{"compound": "Au5In6Sb4", "space_group": "P1", "system": "neutral Au vacancy (site 4 of 5), 30-atom cell", "method": "PBEsol", "density of states within about 0.4 eV of the Fermi energy [states/eV per atom]": 0.403}
{"compound": "Ba₃HfSn₂O₉", "space_group": "#164", "system": "Bi-for-Sn substitution (Bi_Sn), 16.7% Bi doping", "method": "PBEsol", "remark": "doubtful", "net spin magnetisation per cell [Bohr magnetons]": 0.481, "largest local magnetic moment (spin contribution) [Bohr magnetons]": 0.076}
{"compound": "Y2Pt6P", "space_group": "R-3m", "method": "N12", "remark": "doubtful: it includes the strain energy of another functional's geometry", "formation energy per atom [eV atom⁻¹]": -1.00}
{"compound": "Ti5Ru8Al3", "space_group": "P2/m", "system": "neutral Ti vacancy (next to 1 Al, 8 Ru and 5 Ti), 32-atom cell", "method": "r²SCAN+rVV10", "density of states within about 0.4 eV of the Fermi energy [states/eV per atom]": 0.607}
{"compound": "Ta2NbWC2", "space_group": "P3m1", "system": "(11-20) surface, 7.7 Å film", "method": "HSE06", "work function [eV]": 3.56}
{"compound": "YAuAgIn (1 1 0) surface", "space_group": "#216", "system": "7.3 Å thick layer", "method": "LDA", "remark": "doubtful: it includes the strain energy of another functional's geometry", "surface energy per unit area [J m⁻²]": 1.43}
{"compound": "In₃BP₄", "space_group": "#25", "method": "r²SCAN", "mean atomic volume [Å³ per atom]": 21.6}
{"compound": "Sc₃FeC₃", "space_group": "#63", "system": "neutral vacant Sc site (Va_Sc) (site 2 of 2), 28 atoms per supercell, pure elements as reference", "method": "PBEsol", "defect formation enthalpy ΔHf [eV]": 5.27}
{"compound": "Ta2Si3Ge", "space_group": "Amm2", "method": "PET-OMat-S (machine-learned potential)", "formation energy per atom [eV atom⁻¹]": -0.32}
{"compound": "Ti₃Ir₂NiInAl₂", "space_group": "#38", "system": "neutral Ni on the Ir site (Ni_Ir), 27 atoms per supercell, pure elements as reference", "method": "PBEsol", "defect formation enthalpy ΔHf [eV]": 1.11}
{"compound": "RbScCr2O8", "space_group": "C2/m", "method": "PBE0", "theoretical largest gap near EF [eV]": 4.629, "theoretical E_gap (HOMO-LUMO) [eV]": 4.629}
{"compound": "Ti₂TaW₂N₅", "space_group": "#156", "system": "neutral Ta on the W site (Ta_W) (site 2 of 2), simulation box of 40 atoms", "method": "HSE06", "density of states within about 0.4 eV of the Fermi energy [states/eV per atom]": 0.317}
{"compound": "Cd₃InAlO₆", "space_group": "#160", "system": "neutral H interstitial defect (Hᵢ), 33 atoms per supercell, pure elements as reference", "method": "SevenNet-l3i5 (machine-learned potential)", "defect formation enthalpy ΔHf [eV]": -0.17}
{"compound": "CrRh₇", "space_group": "#225", "system": "neutral vacant Rh site (Va_Rh) (next to 2 Cr and 10 Rh), simulation box of 32 atoms", "method": "PBEsol", "mean outward relaxation of the nearest neighbours around the defect [Å]": -0.019, "maximum host-atom displacement [Å]": 0.025}
{"compound": "ordered GaTe₀.₅Se₀.₅", "space_group": "#156", "system": "nanosheet, 2-layer", "method": "r²SCAN+D3(BJ)", "nearest-neighbor distance averaged over all atoms [Å]": 2.497, "thickness t measured between outermost atomic centres [Å]": 13.11, "mean interlayer spacing ⟨d⟩ [Å]": 8.272}
{"compound": "MgPd₂Ag₆ (0 0 1) surface", "space_group": "#12", "system": "6.0 Å thick layer", "method": "r²SCAN", "density of states within about 0.2 eV of the Fermi energy [states/eV per atom]": 0.322}